formula, space group, case, theory, off-center displacement of Bi [angstrom]
4H-silicon carbide, "P6₃mc, hexagonal", "Bi_C defect, 4H polytype, hexagonal (h) C site, charge +1", DFT (r2SCAN), 0.03